Computed values

- tetragonal WGeSi (I4mm): DFT (PBE) lowest optical phonon at the zone centre (negative if imaginary) 177.3 cm⁻¹
- tetragonal Ag2NiSn (P4/nmm): DFT (PBEsol) lowest optical phonon at the zone centre (negative if imaginary) 75.32 cm⁻¹
- Fe2CoAu (Pmmm): EAM (force field) lowest optical phonon at the zone centre (negative if imaginary) 83.94 cm⁻¹
- rhombohedral Ti3HfCN3 (R3m): DFT (PBE) lowest optical phonon at the zone centre (negative if imaginary) 122.6 cm⁻¹
- PtNiAl3 (P3m1): SevenNet-0 (machine-learned potential) lowest optical phonon at the zone centre (negative if imaginary) 109.9 cm⁻¹
- tetragonal MoWSi4 (P4/nmm): PET-MAD-S 1.6 (machine-learned potential) lowest optical phonon at the zone centre (negative if imaginary) 96.35 cm⁻¹
- HfZrSi2 (Pmc21): SevenNet-0 (machine-learned potential) lowest optical phonon at the zone centre (negative if imaginary) 87.03 cm⁻¹
- W2MoSi6 (C2/m): PET-MAD-S 1.6 (machine-learned potential) lowest optical phonon at the zone centre (negative if imaginary) 166.4 cm⁻¹
- tetragonal In5P2As2Sb (I-4m2): DFT-LDA lowest optical phonon at the zone centre (negative if imaginary) 33.36 cm⁻¹
- trigonal TaMoN2 (P-3m1): DFT (PBEsol) lowest optical phonon at the zone centre (negative if imaginary) 172.4 cm⁻¹
- orthorhombic FePtNi2 (Pmmm): EAM (force field) lowest optical phonon at the zone centre (negative if imaginary) 71.19 cm⁻¹
- Co2Ag (I4/mmm): EAM (force field) lowest optical phonon at the zone centre (negative if imaginary) 124.0 cm⁻¹